Task: estimate the BLYP result for Al$_2$Cu$_2$PtIr in Fmm2.
Answer: density of states within about 0.2 eV of the Fermi energy 0.488 states/eV per atom